Simulation summary

crystal & space group & case & functional & result & measured \\
\hline
Re$_{2}$S$_{2}$SeTe & - & isolated sheet & GGA-PBEsol & average DOS within approximately ±0.2 eV of the Fermi level 0.247 states/eV per atom & - \\
tetragonal palladium(II) fluoride & - & - & GGA-PBE & average DOS within approximately ±0.2 eV of the Fermi level 0.776 states/eV per atom & - \\
ZrSi2C2Sn & Imm2 & - & GGA-PBE & average DOS within approximately ±0.2 eV of the Fermi level 0.447 states/eV per atom & - \\
CoPdNi$_{2}$ intermetallic & C2/m & - & GGA-PBEsol & average DOS within approximately ±0.2 eV of the Fermi level 1.188 states/eV per atom; Fermi-surface average of v$_{F}$ 2.667 10⁵ m/s; spin polarization around the Fermi energy -74.28 %; maximum spin magnetic moment on a single atom 1.816 Bohr magnetons & - \\
La$_{2}$RuAlO$_{6}$ (lanthanum ruthenium aluminum oxide) & R$\bar{3}$ & -0.5% strain applied along the [0001] axis & r²SCAN & average DOS within approximately ±0.2 eV of the Fermi level 0.422 states/eV per atom; spin polarization around the Fermi energy -99.86 %; maximum spin magnetic moment on a single atom 0.738 Bohr magnetons & - \\
Ag3Au3Sn2 & R-3m & - & GGA-PBE & average DOS within approximately ±0.2 eV of the Fermi level 0.259 states/eV per atom & - \\
Mn$_{2}$NCl & P3m1 & - & AM05 & average DOS within approximately ±0.2 eV of the Fermi level 0.801 states/eV per atom; Fermi-surface average of v$_{F}$ 1.887 10⁵ m/s; spin polarization around the Fermi energy 60.53 %; maximum spin magnetic moment on a single atom 2.944 Bohr magnetons & - \\
ScGe$_{2}$GaTe$_{5}$ & P3m1 & keeping the ScGe$_{2}$SbTe$_{5}$ lattice & LDA & average DOS within approximately ±0.2 eV of the Fermi level 0.376 states/eV per atom & - \\
InVS2Se2 & P3m1 & on the lattice of BiVS2Se2 & r2SCAN+rVV10 & average DOS within approximately ±0.2 eV of the Fermi level 0.399 states/eV per atom; spin polarization around the Fermi energy 23.44 %; maximum spin magnetic moment on a single atom 1.044 Bohr magnetons & - \\
CoCu intermetallic & P$\bar{6}$m2 & -1% strain applied along the [11$\bar{2}$0] axis & LDA & average DOS within approximately ±0.2 eV of the Fermi level 1.026 states/eV per atom; Fermi-surface average of v$_{F}$ 3.165 10⁵ m/s; spin polarization around the Fermi energy -67.88 %; maximum spin magnetic moment on a single atom 1.545 Bohr magnetons; total energy per atom referenced to zero strain 0.756 meV atom⁻¹; uniaxial stress (tension positive) -2.592 GPa & - \\
CoNiSi$_{4}$ (cobalt nickel silicide) & P4/mmm & -2.25% strain applied along the [100] axis & r²SCAN & average DOS within approximately ±0.2 eV of the Fermi level 0.182 states/eV per atom & - \\
TiTaSi2 & Immm & +3% biaxial strain in the (010) plane & LDA & average DOS within approximately ±0.2 eV of the Fermi level 0.592 states/eV per atom; Fermi-surface average of v$_{F}$ 5.149 10⁵ m/s & - \\
3C-silver & - & - & revPBE & average DOS within approximately ±0.2 eV of the Fermi level 0.276 states/eV per atom; Fermi-surface average of v$_{F}$ 14.07 10⁵ m/s; G$_{VRH}$ 25.40 GPa; Young's modulus E in the Hill approximation 68.96 GPa; C$_{11}$ 95.35 GPa; C$_{12}$ 73.11 GPa & shear modulus 28 GPa (approximate), Young's modulus 75.8 GPa (fcc, average), C11 124 GPa (A1, single crystal, 298 K, adiabatic), C12 93.7 GPa (single crystal, 300 K, adiabatic) \\
MgMo4Al & C2/m & +2.4% biaxial strain in the (001) plane, other dimensions held & GGA-PBE & average DOS within approximately ±0.2 eV of the Fermi level 0.758 states/eV per atom & - \\
ordered W$_{0.5}$Mo$_{0.5}$Ru$_{3}$ & P$\bar{6}$m2 & - & AM05 & average DOS within approximately ±0.2 eV of the Fermi level 1.042 states/eV per atom & - \\
SbBN$_{2}$ & P$\bar{6}$m2 & - & GGA-PBE & average DOS within approximately ±0.2 eV of the Fermi level 0.518 states/eV per atom; Fermi-surface average of v$_{F}$ 5.404 10⁵ m/s & - \\